compound, space group, case, method, longest Ag bond length in the first coordination shell [Å], εzz (z normal to the (001) plane) [%]
Ag2CuF4, Cmce, +0.5% biaxial strain in the (001) plane, r2SCAN, 2.513, -0.795